According to LAK on r2SCAN geometries, an In atom (bonded to 5 O; 3.67 Å from the defect) at an O vacancy (charge +2; the missing O was bonded to 1 In, 1 Ga and 1 Zn; nearest metals Ga at 2.3 Å, In at 2.5 Å, Zn at 2.7 Å, Ga at 2.7 Å and Ga at 3.2 Å) in InGaZnO₄ in the amorphous state (remark: such values missed their lab check, which had only other elements; a learned potential made the glass) has a ¹¹⁵In nuclear quadrupole coupling constant (C_Q) of -119 MHz.